{"compound": "SnBa2", "space_group": "No. 62", "system": "(010) face, t_film = 5.7 Å", "method": "PBE", "mean distance to the closest neighbouring atom [Å]": 3.421, "slab thickness between the outermost nuclei [Å]": 3.278, "closest atom–atom distance [Å]": 3.421}
{"compound": "NiPdGe2", "space_group": "No. 26", "system": "(010) face, t_film = 18.0 Å", "method": "optB88-vdW", "density of states N(E) averaged over approximately EF ± 0.2 eV [states/eV per atom]": 0.403}
{"compound": "SnTiS4", "space_group": "No. 164", "system": "Cl on the S site (next to 3 Ti), 1/16 substitution", "method": "PBE+D3(BJ)", "remark": "doubtful", "total spin magnetic moment of the cell [μ_B]": 0.117, "highest spin magnetic moment among all atomic sites [μ_B]": 0.031}
{"compound": "InGaPAs", "space_group": "P3m1", "system": "(11-20) surface, 4.1 Å film", "method": "PBEsol", "valence band maximum below the vacuum level [eV]": 5.6}
{"compound": "HfMgN2", "space_group": "No. 122", "system": "(110) face, t_film = 8.6 Å", "method": "HSE06@PBE", "valence band maximum below the vacuum level [eV]": 4.7}
{"compound": "Sn2TiZrBa4O12", "space_group": "No. 139", "method": "PBEsol", "formation energy from the elements [eV atom⁻¹]": -2.8}
{"compound": "Si7CGe6", "space_group": "No. 8", "method": "revPBE", "remark": "doubtful: it includes the strain energy of another functional's geometry", "formation energy from the elements [eV atom⁻¹]": 0.1}
{"compound": "monoclinic NaOH", "space_group": "P21/m", "system": "(010) surface, 5.1 Å film", "method": "PBEsol", "valence band maximum below the vacuum level [eV]": 4.2}